Computed values

The (110) surface of Pt5Cu (space group P4/mmm) (5.8 Å film) was studied in vdW-DF3-opt2 (remark: doubtful: it includes the strain energy of another functional's geometry), where its surface formation energy equals 2.24 J/m².
Within GAM, Au (gold) (space group I4/mmm, tetragonal) is found to have a near-Fermi-level density of states (DOS, window half-width ≈ 0.4 eV) of 0.267 states/eV per atom.